Simulation summary

formula; symmetry; case; theory; maximum power factor divided by relaxation time at 300 K [×10¹⁰ W/(m K² s)]; maximum power factor divided by relaxation time at 600 K [×10¹⁰ W/(m K² s)]; maximum power factor divided by relaxation time at 900 K [×10¹⁰ W/(m K² s)]
Ba2YTaO6; I4/m; holes; HSE06 with spin–orbit coupling; 35; 59; 70